Simulation summary

rSCAN predicts that Br2CsISn in P4/mmm, #123 (remark: doubtful: the cell and its end members may not have kept one structure) has an alloy formation enthalpy from the Pm-3m parent compounds CsSnI3 and CsSnBr3 of 5.401 meV per atom.